DFT-PBEsol predicts that the neutral H(i) defect in orthorhombic MgCdZnO3 (#44) (30-atom supercell, referenced to the pure elements) has a formation energy of 0.27 eV.
DFT-PBE gives a neutral Y interstitial in YTaO4 (P21) (24-atom cell, from the pure elements) a formation energy of 3.92 eV.
DFT-PBEsol gives the neutral As(Sb) defect (site 4 of 5) in monoclinic In3Al3AsSb5 (#6) (24-atom supercell, referenced to the pure elements) a formation energy of -0.30 eV.
DFT-PBEsol predicts that the neutral Se(Pb) defect (next to 6 S) in trigonal Pb2CdS2Se (#156) (24-atom supercell, referenced to the pure elements) has a formation energy of 1.80 eV.
r2SCAN+D4 gives the neutral Bi(Sb) defect in triclinic BiSbTe3 (#2) (30-atom supercell, referenced to the pure elements) (remark: doubtful: it includes the strain energy of another functional's geometry) a formation energy of -0.30 eV.
PET-OMat-S (machine-learned potential) gives the neutral Vac(V) defect in monoclinic TiVSi4 (#13) (24-atom supercell, referenced to the pure elements) a formation energy of 3.48 eV.
DFT-PBE predicts that the neutral Si(Ni) defect in MnP-type nickel monosilicide (#62) (supercell size: 32 atoms, chemical potential limit: Ni-rich) has a formation energy of 3.76 eV.
DFT-r2SCAN predicts that the neutral V(Ge) defect (site 1 of 2) in trigonal Ge2SbGaTe5 (#156) (36-atom supercell, referenced to the pure elements) (remark: doubtful: it includes the strain energy of another functional's geometry) has a formation energy of 0.35 eV.
MACE-MPA-0 (machine-learned potential) gives the neutral Cu(i) defect in orthorhombic Hf2ZrTiO8 (#25) (24-atom supercell, referenced to the pure elements) a formation energy of 2.33 eV.
DFT-r2SCAN gives the neutral Mg(i) defect in orthorhombic Ba4Mg2In2Si3Ge (#42) (24-atom supercell, referenced to the pure elements) a formation energy of 0.46 eV.
MACE-MPA-0 (machine-learned potential) gives a neutral As vacancy (site 5 of 5) in Ga4AlAs5 (Cm) (30-atom cell, from the pure elements) a formation energy of 2.81 eV.
PET-OMat-S (machine-learned potential) predicts that the neutral V(Te) defect (site 3 of 3) in monoclinic In4Te5S (#8) (30-atom supercell, referenced to the pure elements) has a formation energy of 0.81 eV.
DFT-PBE predicts that the neutral V(C) defect in anti-CdI2-type ditantalum carbide (C-rich chemical potentials, 27 atoms per supercell, biaxial ε∥ = -1.5% in (0001)) (remark: doubtful: it includes the strain energy of another functional's geometry) has a formation energy of 2.98 eV.
PET-MAD-S 1.6 (machine-learned potential) gives the neutral V(Ga) defect in triclinic BeAgGaS3 (#2) (36-atom supercell, referenced to the pure elements) a formation energy of 3.50 eV.
DFT-PBE predicts that a neutral Cu vacancy (next to 3 P) in Cu3P (P-3c1) (24-atom cell, P-rich) has a formation energy of 0.01 eV.
PET-OMat-S (machine-learned potential) gives the neutral Ge(Zr) defect (5-fold site) in tetragonal Zr2V2GeSi (#99) (24-atom supercell, referenced to the pure elements) a formation energy of 3.24 eV.
DFT-PBEsol predicts that a neutral Li vacancy (site 2 of 2) in hexagonal LiO (P63/mmc) (32-atom cell, Li-rich) has a formation energy of 3.33 eV.
DFT-PBE predicts that a neutral Nb vacancy (site 2 of 2) in LaYNb2O8 (C2) (24-atom cell, from the pure elements) (remark: doubtful: it includes the strain energy of another functional's geometry) has a formation energy of 12.06 eV.
MACE-MPA-0+D3(BJ) (machine-learned potential) gives a neutral Li interstitial in Cu2InGaO4 (P-3m1) (32-atom cell, from the pure elements) a formation energy of -0.86 eV.
DFT-PBE gives the neutral V(Te) defect in orthorhombic KNaTe (#62) (24-atom supercell, referenced to the pure elements) a formation energy of 3.71 eV.
DFT-PBEsol gives the neutral V(Ge) defect (site 1 of 4) in rhombohedral SiGe (#160) (supercell size: 32 atoms, chemical potential limit: Ge-rich) (remark: doubtful) a formation energy of 3.02 eV.
PET-OMat-S (machine-learned potential) predicts that the neutral Ge(Pt) defect in monoclinic PtNiGeSi (#11) (32-atom supercell, referenced to the pure elements) has a formation energy of 2.29 eV.
DFT-PBEsol predicts that the neutral Sb(As) defect in rhombohedral Ga3AlAsSb3 (#160) (32-atom supercell, referenced to the pure elements) (remark: doubtful) has a formation energy of 0.38 eV.
DFT-PBEsol predicts that a neutral P vacancy (site 2 of 4) in In5GaP4As2 (P1) (24-atom cell, from the pure elements) has a formation energy of 2.14 eV.